DFT results

G0W0 from r²SCAN, with spin-orbit coupling where it matters, averaged at 300 K, over all directions predicts that wurtzite silicon carbide has an average effective mass of holes in one-shot GW of 1.17 mₑ. When SiC (alpha, wurtzite, P63mc) is measured, the hole mass is 1 m_e (300 K).